First-principles data

| crystal | space group | functional | magnetic moment per atom [μB/atom] |
|---|---|---|---|
| Y2ZrCo2 | Immm, No. 71 | DFT (r2SCAN) | 0.0 |
| Na4HfSe4 | P4_2/nmc, No. 137 | r2SCAN+rVV10 | 0.0 |
| MgScAlO4 | C2/m, No. 12 | hybrid DFT (HSE06) | 0.0 |
| RuCuGa2 | I4/mmm | DFT (r2SCAN) | 0.0 |